Simulation summary

orthorhombic Sr2CaWN4 in Pmn21, No. 31; r²SCAN; calculated smallest direct band-gap energy Eg,dir 2.58 eV; bandgap calculated with spin–orbit coupling (SOC) 2.46 eV
monoclinic Li2Ti3S6 in C2/m, No. 12; r²SCAN; magnetization M 0.00 Bohr magnetons per atom
K3Ti2TaO8 in P-3m1; r²SCAN; average partial charge on potassium by Bader partitioning 0.86 e; average partial charge on titanium by Bader partitioning 2.19 e; average partial charge on tantalum by Bader partitioning 3.06 e; average partial charge on oxygen by Bader partitioning -1.25 e
monoclinic TiRuPt in Cm, No. 8; r²SCAN; Bader volume averaged over Ti sites 9.1 Å³; Bader volume averaged over Ru sites 15.8 Å³; Bader volume averaged over Pt sites 19.1 Å³